Simulation summary

SnTi₂Ba₃O₉ (Pmm2, no. 25), +1.6% uniaxial strain along [100]
functional: rigid-ion Morse (force field)
remark: doubtful
volume: 13.3 Å³ per atom

IrRuGeSi (P4mm, no. 99)
functional: PBEsol
remark: doubtful: it includes the strain energy of another functional's geometry
formation energy: -0.35 eV per atom